Computed values

PBEsol-1/2 on S 3p and Se 4p gives ordered HfSe1.75S0.25 [P3m1, trigonal] (shells: S 3p Se 4p) an E_g,dir − E_g (PBEsol-1/2, S 3p and Se 4p corrected) of 0.10 eV.